DFT results

Calculations on the reaction B-O + NH3 → B-NH2 + H-O of one molecule with one B-O bond in borophosphosilicate glass with three B and two P to 14 Si (modelled as Si28B6P4O75) (at one 1.37 Å bond picked for a low transition state, with the attacked B bonded to 3 O, and the leaving O to 1 B and 1 Si at an angle of 144° to the bond, in the product) with r2SCAN+rVV10 (remark: the glass is a bond-switching model) yield a B–O distance (attacked atom to leaving atom) of 2.97 Å, a B–N distance (attacked atom to the molecule's N) of 1.43 Å, a distance between the attacking molecule's nitrogen and the transferring hydrogen of 1.63 Å and a leaving O–transferred H separation of 1.00 Å.